DFT results

monoclinic ordered Bi₂Te₀.₅S₂.₅ [P2₁/m, No. 11] by r²SCAN+rVV10 -> energy of formation -0.40 eV per atom
hexagonal Y₂PtAs₂ [P6₃/mmc, No. 194] by r2SCAN -> energy of formation -1.54 eV per atom
orthorhombic LiO₃ (lithium ozonide) [Imm2, No. 44] by HSE06 -> theoretical least direct gap 3.36 eV
monoclinic Mn₂HfSe₄ [C2/m, No. 12] by r²SCAN+rVV10 -> volume 21.9 Å³ per atom
Ti3Mn3FePd9 [P-3m1] by r2SCAN -> volume 14.8 Å³ per atom
orthorhombic BiGe₄Te₅ [Immm, No. 71] by r²SCAN+rVV10 -> energy of formation 0.00 eV per atom
α-tin monoselenide by vdW-DF3-opt2 -> theoretical least direct gap 0.66 eV [experimental value: smallest direct gap 1.2 eV (orthorhombic, 300 K)]
hexagonal Y₂PdAs₂ [P6₃/mmc, No. 194] by r2SCAN -> bulk modulus 97 GPa
NaCdAs [P63mc] by r2SCAN -> density 5.26 g/cm³, energy above competing phases 22 meV/atom, cohesive energy 2.16 eV/atom
CoNiB [Ima2] by r2SCAN -> energy of formation -0.19 eV per atom
triclinic CuCrF₈ [P-1, No. 2] by derived from the RPA on the spins' coupling (on r²SCAN+U's orbitals) -> lead of the best antiparallel order over parallel spins by the RPA 52 meV per magnetic atom
trigonal BaMg₂P₂ [P-3m1, No. 164], (01-12) slab by r2SCAN -> surface energy 0.72 J/m²
Nb7C2 [C2/m] by r2SCAN -> energy of formation -0.37 eV per atom
orthorhombic Nb₄GaC₂ [Cmcm, No. 63] by r2SCAN -> volume 13.9 Å³ per atom
triclinic ZnNiSb₂O₅ [P-1, No. 2] by r²SCAN+U+rVV10 -> density 5.58 g/cm³, energy above competing phases 78 meV/atom
tetragonal FeCo₂ [I4/mmm, No. 139] by r2SCAN -> largest atomic moment 2.99 μB, magnetisation 2.26 T, size of the spin polarisation at Fermi level 58 %, lead of parallel spins over the best other order 239 meV per magnetic atom